Calculated properties

LiAuCl2 in R-3m, no. 166
functional: DFT (PBEsol)
remark: doubtful
hole eff. mass (directional harmonic avg.): 0.892 m₀

In2AlPAs2 in P3m1, no. 156
functional: MS1
hole eff. mass (directional harmonic avg.): 0.151 m₀

FeAsP in P2/m, no. 10
functional: WC
remark: doubtful: the gap is so narrow that the bands may be inverted
hole eff. mass (directional harmonic avg.): 0.506 m₀

Ca6SnSiO2 in P4/mmm, no. 123
functional: SOGGA11
hole eff. mass (directional harmonic avg.): 0.112 m₀
polycrystalline shear modulus in the Voigt-Reuss-Hill approximation: 41.00 GPa
E_VRH: 94.96 GPa
C11: 106.0 GPa
C12: 11.77 GPa

SrHfSe3 in I4/mcm
functional: r2SCAN meta-GGA
hole eff. mass (directional harmonic avg.): 0.260 m₀

CsRbI2O6 in Pm, no. 6
functional: r2SCAN meta-GGA
hole eff. mass (directional harmonic avg.): 0.859 m₀
median optical transition energy E_med: 8.322 eV

Na5H4F in R-3m, +1% biaxial strain in the (0001) plane, other dimensions held
functional: vdW-DF
hole eff. mass (directional harmonic avg.): 2.523 m₀
E(ε) − E(0): 0.591 meV per atom
mean in-plane stress (negative in compression): 0.648 GPa

monochlorosilane in Cmc2_1, no. 36
functional: HSE06+D3
remark: doubtful
hole eff. mass (directional harmonic avg.): 1.795 m₀

Sr2Y2O5 in P4/mmm, no. 123
functional: r2SCAN meta-GGA
remark: doubtful
hole eff. mass (directional harmonic avg.): 1.311 m₀

Li5PSe in P4/mmm, on the lattice of Li5PS
functional: MS2
hole eff. mass (directional harmonic avg.): 0.475 m₀

ZnAlNO in Pmc2_1, no. 26
functional: LDA+U+SOC
remark: doubtful
hole eff. mass (directional harmonic avg.): 1.174 m₀

B5PAs3Sb in R3m, no. 160, +1% (0001) biaxial strain, out-of-plane dimension fixed
functional: r2SCAN meta-GGA
hole eff. mass (directional harmonic avg.): 0.271 m₀
E(ε) − E(0): 3.061 meV per atom
mean in-plane stress (negative in compression): 3.479 GPa